crystal; space group; functional; remark; result
chalcopyrite AlCuSe2; -; r2SCAN+SOC; -; number density of carriers of each sign without doping at 900 K 4e+15 cm⁻³
CuAgS; Pnma; r2SCAN+SOC; The undoped crystal's own electrons and holes change the coefficient by 10 μV/K or more up to 10¹⁸ per cm³ at 600 K and up to 10¹⁹ at 900 K, and the second set's often at heavier doping and lower temperature too. Those values, of which some even have their sign reversed, hang on the gap, and on giving electrons and holes the same relaxation time. r2SCAN usually makes a gap too narrow. HSE06 gives these bands a gap of 1.23 eV; "number density of carriers of each sign without doping at 300 K 1.2e+14 cm⁻³; number density of carriers of each sign without doping at 600 K 2.3e+17 cm⁻³; number density of carriers of each sign without doping at 900 K 4.1e+18 cm⁻³"
half-Heusler NiTbSb; -; r2SCAN+SOC; The undoped crystal's own electrons and holes change the coefficient by 10 μV/K or more up to 10¹⁹ per cm³ at 600 K and up to 10²⁰ at 900 K, and the second set's often at heavier doping and lower temperature too. Those values hang on the gap, and on giving electrons and holes the same relaxation time. In the DFT code and without spin-orbit coupling, HSE06 gives these bands a gap of 0.47 eV; "number density of carriers of each sign without doping at 300 K 1.3e+16 cm⁻³; number density of carriers of each sign without doping at 600 K 2.2e+18 cm⁻³; number density of carriers of each sign without doping at 900 K 1.6e+19 cm⁻³"
TlMgY; P-62m; r2SCAN+SOC; The undoped crystal's own electrons and holes change the coefficient by 10 μV/K or more up to 10²⁰ per cm³ at 300 K, up to 10²⁰ at 600 K and up to 10²¹ at 900 K, and the second set's often at heavier doping and lower temperature too. Those values, of which some even have their sign reversed, hang on the overlap, and on giving electrons and holes the same relaxation time. r2SCAN can close a real gap. HSE06 gives these bands no gap; "number density of carriers of each sign without doping at 300 K 1.7e+20 cm⁻³; number density of carriers of each sign without doping at 600 K 2.3e+20 cm⁻³; number density of carriers of each sign without doping at 900 K 3.4e+20 cm⁻³"
BiSbTe2S; R3m; HSE06+SOC; -; "number density of carriers of each sign without doping at 300 K 2.3e+17 cm⁻³; number density of carriers of each sign without doping at 600 K 1.6e+18 cm⁻³; number density of carriers of each sign without doping at 900 K 6.4e+18 cm⁻³"
AuSiAs; C2; HSE06+SOC; -; "number density of carriers of each sign without doping at 600 K 2.6e+16 cm⁻³; number density of carriers of each sign without doping at 900 K 8.3e+17 cm⁻³"
Pd2Sb; Cmc21; r2SCAN+SOC; The undoped crystal's own electrons and holes change the coefficient by 10 μV/K or more up to 10²¹ per cm³ at 300 K, up to 10²¹ at 600 K and up to 10²¹ at 900 K, and the second set's often at heavier doping and lower temperature too. Those values, of which some even have their sign reversed, hang on the overlap, and on giving electrons and holes the same relaxation time. HSE06 gives these bands no gap; "number density of carriers of each sign without doping at 300 K 1.1e+21 cm⁻³; number density of carriers of each sign without doping at 600 K 1.2e+21 cm⁻³; number density of carriers of each sign without doping at 900 K 1.3e+21 cm⁻³"
Ag5PTe2S4; Amm2; r2SCAN+SOC; The undoped crystal's own electrons and holes change the coefficient by 10 μV/K or more up to 10²⁰ per cm³ at 300 K, up to 10²¹ at 600 K and up to 10²¹ at 900 K, and the second set's often at heavier doping and lower temperature too. Those values, of which some even have their sign reversed, hang on the overlap, and on giving electrons and holes the same relaxation time. r2SCAN can close a real gap. HSE06 gives these bands a gap of 0.16 eV; "number density of carriers of each sign without doping at 300 K 3.5e+19 cm⁻³; number density of carriers of each sign without doping at 600 K 9.3e+19 cm⁻³; number density of carriers of each sign without doping at 900 K 1.8e+20 cm⁻³"
BiCoTi; F-43m; r2SCAN+SOC; The undoped crystal's own electrons and holes change the coefficient by 10 μV/K or more up to 10¹⁹ per cm³ at 900 K, and the second set's often at heavier doping and lower temperature too. Those values hang on the gap, and on giving electrons and holes the same relaxation time. HSE06 gives these bands a gap of 1.10 eV; "number density of carriers of each sign without doping at 600 K 4.1e+16 cm⁻³; number density of carriers of each sign without doping at 900 K 2.1e+18 cm⁻³"
SrSn2As2; R-3m; HSE06+SOC; -; "number density of carriers of each sign without doping at 300 K 2.8e+18 cm⁻³; number density of carriers of each sign without doping at 600 K 1.7e+19 cm⁻³; number density of carriers of each sign without doping at 900 K 4.2e+19 cm⁻³"
SnMgTm; I4/mmm; r2SCAN+SOC; The undoped crystal's own electrons and holes change the coefficient by 10 μV/K or more up to 10²⁰ per cm³ at 300 K, up to 10²¹ at 600 K and up to 10²¹ at 900 K, and the second set's often at heavier doping and lower temperature too. Those values hang on the overlap, and on giving electrons and holes the same relaxation time. r2SCAN can close a real gap. In the DFT code and without spin-orbit coupling, HSE06 gives these bands no gap; "number density of carriers of each sign without doping at 300 K 2.2e+21 cm⁻³; number density of carriers of each sign without doping at 600 K 2.2e+21 cm⁻³; number density of carriers of each sign without doping at 900 K 2.3e+21 cm⁻³"
Ba2SrCaTe4; P2/m; r2SCAN+SOC; -; number density of carriers of each sign without doping at 900 K 2.7e+15 cm⁻³
InAgSeS; I212121; r2SCAN+SOC; The undoped crystal's own electrons and holes change the coefficient by 10 μV/K or more up to 10¹⁸ per cm³ at 600 K and up to 10¹⁹ at 900 K, and the second set's often at heavier doping and lower temperature too. Those values, of which some even have their sign reversed, hang on the gap, and on giving electrons and holes the same relaxation time. r2SCAN usually makes a gap too narrow. HSE06 gives these bands a gap of 1.23 eV; "number density of carriers of each sign without doping at 600 K 3.1e+16 cm⁻³; number density of carriers of each sign without doping at 900 K 5.9e+17 cm⁻³"
TaMg2N3; C2/m; r2SCAN+SOC; -; number density of carriers of each sign without doping at 900 K 7.1e+15 cm⁻³
AgInS2; Pna21; HSE06+SOC; -; number density of carriers of each sign without doping at 900 K 1.8e+15 cm⁻³
HgAg2SiTeSe3; Cm; HSE06+SOC; -; "number density of carriers of each sign without doping at 600 K 1.1e+16 cm⁻³; number density of carriers of each sign without doping at 900 K 3e+17 cm⁻³"
Bi2CdSr; I4/mmm; r2SCAN+SOC; The undoped crystal's own electrons and holes change the coefficient by 10 μV/K or more up to 10²⁰ per cm³ at 300 K, up to 10²¹ at 600 K and up to 10²¹ at 900 K, and the second set's often at heavier doping and lower temperature too. Those values, of which some even have their sign reversed, hang on the overlap, and on giving electrons and holes the same relaxation time. r2SCAN can close a real gap. HSE06 gives these bands no gap; "number density of carriers of each sign without doping at 300 K 2.1e+20 cm⁻³; number density of carriers of each sign without doping at 600 K 3e+20 cm⁻³; number density of carriers of each sign without doping at 900 K 4.1e+20 cm⁻³"
BaSrTe4; P4/nbm; r2SCAN+SOC; The undoped crystal's own electrons and holes change the coefficient by 10 μV/K or more up to 10¹⁸ per cm³ at 600 K and up to 10¹⁹ at 900 K, and the second set's often at heavier doping and lower temperature too. Those values hang on the gap, and on giving electrons and holes the same relaxation time. r2SCAN usually makes a gap too narrow. HSE06 gives these bands a gap of 0.94 eV; "number density of carriers of each sign without doping at 300 K 2.7e+14 cm⁻³; number density of carriers of each sign without doping at 600 K 2.8e+17 cm⁻³; number density of carriers of each sign without doping at 900 K 3.9e+18 cm⁻³"
Mg3BN3; P4/mmm; HSE06+SOC; -; number density of carriers of each sign without doping at 900 K 6.2e+16 cm⁻³
CeTi2O6; C2/c; r2SCAN+SOC; -; number density of carriers of each sign without doping at 900 K 1e+17 cm⁻³
BiMgBaF; P4/nmm; HSE06+SOC; -; "number density of carriers of each sign without doping at 600 K 5.6e+15 cm⁻³; number density of carriers of each sign without doping at 900 K 2e+17 cm⁻³"
InKTe2; I4/mcm; r2SCAN+SOC; The undoped crystal's own electrons and holes change the coefficient by 10 μV/K or more up to 10¹⁸ per cm³ at 900 K, and the second set's often at heavier doping and lower temperature too. Those values hang on the gap, and on giving electrons and holes the same relaxation time. r2SCAN usually makes a gap too narrow. HSE06 gives these bands a gap of 1.58 eV; number density of carriers of each sign without doping at 900 K 5e+16 cm⁻³
Ba8As5F; I-4; r2SCAN+SOC; The undoped crystal's own electrons and holes change the coefficient by 10 μV/K or more up to 10¹⁸ per cm³ at 900 K, and the second set's often at heavier doping and lower temperature too. Those values hang on the gap, and on giving electrons and holes the same relaxation time. r2SCAN usually makes a gap too narrow. HSE06 gives these bands a gap of 1.40 eV; "number density of carriers of each sign without doping at 600 K 1.3e+15 cm⁻³; number density of carriers of each sign without doping at 900 K 1.3e+17 cm⁻³"
Mg2SrP2; P-3m1; r2SCAN+SOC; -; number density of carriers of each sign without doping at 900 K 2.4e+15 cm⁻³